DFT results

We ran BEEF-vdW on rev-vdW-DF2 geometries on an ordered monolayer of the phosphonic acid C11H26NO3P (R-PO(OH)2 → RPO3H* + ½ H2, R = 11-aminoundecyl) on bare Ir(111) (remark: this kind of calculation missed its lab check) and found that its optimal packing density among 3.93, 4.49 and 5.24 (lowest energy per molecule) is 3.93 molecules/nm². When an ordered monolayer of the carboxylic acid C7H5F9O2 (R-COOH → RCOO* + H*, R = 1H,1H,2H,2H-perfluorohexyl, H* on a surface anion) on bare anatase TiO2(101) is calculated with rev-vdW-DF2 (remark: this kind of calculation missed its lab check), the optimal packing density among 2.07, 2.58 and 3.45 (lowest energy per molecule) is 2.58 molecules/nm². We ran BEEF-vdW on rev-vdW-DF2 geometries on an ordered monolayer of the thiol C10H5F17S (R-SH → RS* + ½ H2, R = 1H,1H,2H,2H-perfluorodecyl) on bare Pt(111) surface (remark: this kind of calculation missed its lab check) and found that its optimal packing density among 2.5, 3 and 3.75 (lowest energy per molecule) is 2.50 molecules/nm². When an ordered monolayer of the carboxylic acid C8H8O2 (R-COOH → RCOO* + ½ H2, R = benzyl) on bare Cu(100) is calculated with r2SCAN+rVV10 on rev-vdW-DF2 geometries (remark: this kind of calculation missed its lab check), the optimal packing density among 3.94, 4.51 and 5.26 (lowest energy per molecule) is 3.94 molecules/nm². We ran r2SCAN+rVV10 on rev-vdW-DF2 geometries on an ordered monolayer of the thiol C11H22S (R-SH → RS* + ½ H2, R = undec-10-enyl) on bare Rh(111) surface (remark: this kind of calculation missed its lab check) and found that its optimal packing density among 4.02, 4.6 and 5.36 (lowest energy per molecule) is 4.02 molecules/nm². When an ordered monolayer of the carboxylic acid C12H24O3 (R-COOH → RCOO* + H*, R = 11-hydroxyundecyl, H* on a surface anion) on bare GaN(10-10) is calculated with BEEF-vdW on rev-vdW-DF2 geometries (remark: this kind of calculation missed its lab check), the optimal packing density among 2.43, 3.04 and 4.06 (lowest energy per molecule) is 3.04 molecules/nm². We ran rev-vdW-DF2 on an ordered monolayer of the silanetriol C11H27NO3Si (O-H* + R-Si(OH)3 → O-Si(OH)2R* + H2O, R = 11-aminoundecyl) on 4H-SiC(0001), with one OH on each top Si atom (remark: this kind of calculation missed its lab check; on the hexagonally stacked one of this polytype's two terraces; the silanes aren't cross-linked) and found that its optimal packing density among 3.49, 4.07 and 4.88 (lowest energy per molecule) is 4.07 molecules/nm². When an ordered monolayer of the thiol C12H10S (R-SH → RS* + ½ H2, R = biphenyl-4-yl) on bare Ni(111) surface is calculated with optB88-vdW on rev-vdW-DF2 geometries (remark: this kind of calculation missed its lab check), the optimal packing density among 3.21, 3.85 and 4.81 (lowest energy per molecule) is 3.21 molecules/nm². When an ordered monolayer of the sulfonic acid C4H10O3S (R-SO3H → RSO3* + H*, R = butyl, H* on a surface anion) on pristine (110) surface of rutile SnO2 is calculated with rev-vdW-DF2 (remark: this kind of calculation missed its lab check; sensitive to the slab's thickness; at one density or more, not every molecule is bonded to the surface), the optimal packing density among 2.33, 3.11 and 4.66 (lowest energy per molecule) is 2.33 molecules/nm². We ran r2SCAN+rVV10 on rev-vdW-DF2 geometries on an ordered monolayer of the thiol C7H8S (R-SH → RS* + ½ H2, R = benzyl) on adsorbate-free NiAl(110) (remark: this kind of calculation missed its lab check) and found that its coverage Γ with the lowest energy per adsorbed molecule (3.46 or 4.33) is 4.33 molecules/nm². We ran BEEF-vdW on rev-vdW-DF2 geometries on an ordered monolayer of the sulfonic acid C18H38O3S (R-SO3H → RSO3* + ½ H2, R = octadecyl) on bare Al(111) surface (remark: this kind of calculation missed its lab check) and found that its optimal packing density among 3.63, 4.15 and 4.84 (lowest energy per molecule) is 3.63 molecules/nm². We ran rev-vdW-DF2 on an ordered monolayer of the alcohol C4H10O (R-OH → RO* + H*, R = butyl, H* on a surface anion) on uncovered (10-10) surface of hexagonal wurtzite-type ZnO (remark: this kind of calculation missed its lab check; at one density or more, protons moved, so the layer isn't quite the equation's product) and found that its optimal packing density among 2.98, 3.98 and 4.47 (lowest energy per molecule) is 3.98 molecules/nm². We ran optB88-vdW on rev-vdW-DF2 geometries on an ordered monolayer of the alkene C6H12 (Si-H* + R-CH=CH2 → Si-CH2CH2R*, R = butyl) on H-capped Si(110) (every first-layer Si bearing a single H) (remark: this kind of calculation missed its lab check) and found that its coverage Γ with the lowest energy per adsorbed molecule (3.19 or 4.79) is 4.79 molecules/nm². We ran r2SCAN+rVV10 on rev-vdW-DF2 geometries on an ordered monolayer of the amine C4H11N (R-NH2 → RNH2*, R = butyl) on clean h-La2O3(0001) surface (remark: this kind of calculation missed its lab check) and found that its optimal packing density among 2.99, 3.74 and 4.99 (lowest energy per molecule) is 3.74 molecules/nm².